DFT results

Zr migration along the Σ5 (210)[001] symmetric tilt grain boundary in fcc Cu
functional: DFT-PBEsol
remark: the same calculation in r2SCAN missed its lab check
activation energy for migration of the Zr–vacancy pair on Cu sites along [001]: 1.77 eV
Zr interstitial(cy) migration barrier along [1-20]: 1.53 eV